Computed values

yttrium iron palladium silicide (YFePdSi2) in I-4m2 was studied in SevenNet-l3i5 (machine-learned potential), where its Hill shear modulus equals 51.94 GPa, its modulus of elasticity (Hill average) equals 137.2 GPa, its second-order elastic constant C11 equals 186.5 GPa, its second-order elastic constant C12 equals 86.21 GPa, its second-order elastic constant C13 equals 103.4 GPa and its second-order elastic constant C33 equals 193.4 GPa.

Within DFT-r2SCAN, Zr7ScPb8 in Cm is found to have a density of states N(E) averaged over approximately EF ± 0.4 eV of 0.431 states/eV per atom and an excess enthalpy over a mechanical mixture of Pnma ScPb and Pnma ZrPb of -2.463 meV/atom.